VSb3Se8 in R-3m, rhombohedral, two-dimensional crystal, 1 layer | v2-sregTM | density of states within about 0.2 eV of the Fermi level: 0.339 states/eV per atom | largest spin moment on one atom: 1.590 μB
In2Al5As7 (indium aluminum arsenide) in Cm, monoclinic, neutral arsenic antisite on the indium site (site 2 of 2), 42-atom cell | HSE06 | computed widest gap near the Fermi level: 1.112 eV | computed gap between filled and empty levels: 1.112 eV
HfSSe in Cm, monoclinic, two-dimensional crystal, 2 layers | LDA | computed band gap: 0.60 eV
Mn2ZrGe2 (manganese zirconium germanide) in I4/mmm, tetragonal | PET-OMat-S (machine-learned potential) | elastic constant C44: 68.49 GPa | Poisson's ratio (Hill average): 0.320
platinum monoboride(10-10) surface in P-3m1, trigonal, 15.9 Å film | HSE06 | density of states within about 0.2 eV of the Fermi level: 0.133 states/eV per atom
PrAlH6 (praseodymium aluminum hydride) in R-3m, rhombohedral, (11-20) facet, 15.7 Å film | PBEsol | work function: 4.17 eV
Cd2HgS3 (cadmium mercury sulfide) in P3m1, trigonal, (11-20) facet, 6.2 Å film | r²SCAN | surface energy: 0.41 J/m2
Ga8AsSb7 in P2, neutral Sb-on-Ga antisite (site 2 of 4), 32-atom cell, from the pure elements | r²SCAN | defect formation energy: 2.16 eV
Ba-Mg-Al compound Ba2MgAl7 in P-4m2, tetragonal, neutral barium vacancy, 30-atom cell | r²SCAN+SOC | density of states within about 0.4 eV of the Fermi level: 0.328 states/eV per atom
MgSnP (magnesium tin phosphide) in R-3m, rhombohedral | PBEsol | density of states within about 0.2 eV of the Fermi level: 0.042 states/eV per atom
Ru9Zn7Sb8 (ruthenium zinc antimonide) in Fm-3m, cubic | r²SCAN | density of states within about 0.4 eV of the Fermi level: 0.604 states/eV per atom
copper germanium sulfide in Imm2, orthorhombic | LDA | density of states within about 0.4 eV of the Fermi level: 0.126 states/eV per atom
Ba-Ag-Ga compound Ba6Ag5Ga in C2/m, monoclinic, neutral barium vacancy (14-fold site), 24-atom cell | rev-vdW-DF2 (remark: doubtful: the cell, or its vacuum, may be too small for this result) | density of states within about 0.4 eV of the Fermi level: 0.725 states/eV per atom
Sc-Mn-Co-Al compound Sc2MnCo2Al in C2/m, monoclinic | PBEsol | net moment: 0.47 μB/atom
B11 TiAu in P4/nmm, Ge substituting for Au, 1 in 16 | r²SCAN+SOC (remark: doubtful: it includes the strain energy of another functional's geometry) | substitution energy: 0.54 eV
HfCl2Br2 in P2/c, monoclinic | PET-MAD-S 1.6+D3(BJ) (machine-learned potential) | shear modulus (Hill average): 6.69 GPa | Young's modulus (Hill average): 17.12 GPa | Poisson's ratio (Hill average): 0.279